Computed values

Task: estimate the transition-state theory on ωB97M-V//r2SCAN+rVV10 result for the etch step (*O)2SiF2 + H2O(g) → (*O)SiF2(OH) + *OH (H2O breaking the Si-O back bond; once the site has reacted with 2 HF) on bare α-quartz SiO2(0001), closed by siloxane bridges (in-plane supercell area: 1.44 nm2) (remark: r2SCAN+rVV10 missed its lab check on barriers).
Answer: log10 of the rate of crossing the barrier in s⁻¹ (from the gas at 1 Torr, per free site, 25 °C) -11.0, log10 of the rate of crossing the barrier in s⁻¹ (from the gas at 1 Torr, per free site, 250 °C) -5.8, log10 of the rate of crossing the barrier in s⁻¹ (from the gas at 1 Torr, per free site, 600 °C) -2.8, log10 of the rate constant of crossing the barrier in s⁻¹ (from the adsorbed state, 25 °C) -6.5, log10 of the rate constant of crossing the barrier in s⁻¹ (from the adsorbed state, 250 °C) 0.6 and log10 of the rate constant of crossing the barrier in s⁻¹ (from the adsorbed state, 600 °C) 4.4